Calculated properties

compound; symmetry; theory; remark; result
ZrPtSSe3; Pm; GFN1-xTB (tight binding); doubtful: it relaxed to a cell whose proportions differ from the given one's by over 8%; lowest optical phonon at the zone centre (negative if imaginary) 43.50 cm⁻¹
InGa4AlAs6; P3m1; GGA-PBEsol; -; volume 24 Å³ per atom